HSE06 predicts that RbK5P2 (P3m1) has an a-axis lattice constant of 5.716 Å, a unit cell dimension c of 10.22 Å, a crystallographic density Dx of 1.969 g/cm³, a mean nearest-neighbor separation of 3.338 Å, a min. K–1NN distance of 3.300 Å and a longest K–X distance (X = first-shell neighbor) of 3.750 Å.